Calculated properties

1. SrPb₂Te₃ (P3̄m1), (112̄0) slab, t_film = 11.5 Å: DFT-PBEsol ionisation energy 4.39 eV
2. Mg₂ZnO₃, (001)-cut slab, approximately 13 Å thick, {100} in cubic notation: DFT (LDA) ionisation energy 5.43 eV
3. CdZnS2 (I-42d), (110) surface, 6.0 Å film: DFT (r2SCAN) ionisation energy 6.19 eV
4. Cu₂InGaSe₂Te₂ (C2), (100) slab, t_film = 11.8 Å: DFT-PBEsol ionisation energy 4.78 eV